formula, case, method, remark, quadrupole coupling C_Q of ⁶⁷Zn [MHz], field-gradient asymmetry η
InGaZnO4 in a low-density amorphous state at 5.53 g/cm³, "Zn atom (bonded to 4 O; 2.51 Å from the defect) at interstitial H (charge +1; as a hydroxyl; nearest metals Zn at 2.5 Å, Zn at 2.5 Å, In at 2.8 Å, Zn at 3.4 Å and In at 3.5 Å)", r²SCAN, "such values missed their lab check; a learned potential made the glass; the sign means little, as η is near 1", 16.4, 0.96